Simulation summary

Ta at the Σ7 (111) twist grain boundary in fcc Cu, substituting for Cu, 2.58 solute atoms per nm² | PBEsol + Landauer transport (remark: the same calculation in r2SCAN missed its lab check on pure metals' clean boundaries; the solute changed the boundary's structure; may not be converged) | ΔRA relative to the clean boundary 0.353 fΩ m² | RA product 0.459 fΩ m² | mean electron reflection probability 33.8 % | G/A (Landauer) 0.7369 ×10¹⁵ S/m²